Simulation summary

At the HSE06 level, the neutral As self-interstitial (As_i) in Ti4As3 (space group I-43d) (As-rich environment, 28 atoms per supercell) (remark: doubtful: it includes the strain energy of another functional's geometry) shows a defect formation energy of 4.25 eV.